First-principles data

OH-terminated amorphous SiO2 (4.1 OH nm⁻²), HfCl4 adsorbed on a full inhibitor layer of tris(dimethylamino)(methyl)silane (bound by SiMe(NMe2)3 + H* → SiC5H15N2* + C2H7N; 1.4 per nm²), less one molecule per cell,, at a gas pressure of 10 Pa, in a 1.45 nm² simulation cell by transition-state theory on rev-vdW-DF2//r2SCAN+rVV10 (remark: not checked against measurements; one patch of a glass that a learned potential made; the slab has a lower form; with estimated vibrations) → log₁₀ of the equilibrium fractional surface coverage of the undissociated molecule at 250 °C, reactions excluded -2.5
bare (111) face of copper, phenylphosphonic acid adsorbed, at a gas pressure of 10 Pa, in a 0.88 nm² simulation cell by transition-state theory on r2SCAN+rVV10 → log₁₀ of the equilibrium fractional surface coverage of the undissociated molecule at 250 °C, reactions excluded -0.6